DFT results

FrYbCdTe$_3$ in Cmcm, orthorhombic by r2SCAN+rVV10 → sizes of spin moments (with spin-orbit coupling, Yb) 0.41 μB
Rb$_4$CdNp$_3$O$_{12}$ in Im-3m, cubic by r2SCAN meta-GGA → sizes of spin moments (with spin-orbit coupling, Np) 0.90 μB
NaCuNpTe$_3$ in Cmcm, orthorhombic by r2SCAN+rVV10 → sizes of spin moments (with spin-orbit coupling, Np) 3.15 μB
bismuth chromium tantalum oxide BiCrTaO6 in #35 by r2SCAN+U → sizes of spin moments (with spin-orbit coupling, Cr) 2.41 μB
RaCo3V2O8(OH)2 in R-3m by r2SCAN+U → sizes of spin moments (with spin-orbit coupling, Co) 2.55 μB, net spin moment (with spin-orbit coupling) 3.00 μB per formula unit
ScVPt6 in P4/mmm by r2SCAN meta-GGA → sizes of spin moments (with spin-orbit coupling, V) 1.41 μB
Rb$_4$TlNp$_3$Se$_8$ in R-3m, rhombohedral by r2SCAN+rVV10 → sizes of spin moments (with spin-orbit coupling, Np) 3.20 μB
CrNi$_{15}$Sb$_4$ in P4/mmm, tetragonal by r2SCAN meta-GGA → sizes of spin moments (with spin-orbit coupling, Cr) 2.66 μB, net spin moment (with spin-orbit coupling) 4.16 μB per formula unit
UNpMnFe in F-43m, cubic by r2SCAN meta-GGA → sizes of spin moments (with spin-orbit coupling, U) 1.53 μB, sizes of spin moments (with spin-orbit coupling, Np) 2.99 μB, sizes of spin moments (with spin-orbit coupling, Mn) 3.09 μB, sizes of spin moments (with spin-orbit coupling, Fe) 2.49 μB
SrMg$_2$ReN$_4$ in Pmn2$_1$, orthorhombic by r2SCAN meta-GGA → sizes of spin moments (with spin-orbit coupling, Re) 0.33 μB
PuHCl$_6$ in C2/c, monoclinic by r2SCAN+rVV10 → sizes of spin moments (with spin-orbit coupling, Pu) 2.96 μB, net spin moment (with spin-orbit coupling) 2.85 μB per formula unit
Rb$_2$PuSi$_3$O$_9$ in P6$_3$/m, hexagonal by r2SCAN+U → sizes of spin moments (with spin-orbit coupling, Pu) 3.40 μB, net spin moment (with spin-orbit coupling) 3.84 μB per formula unit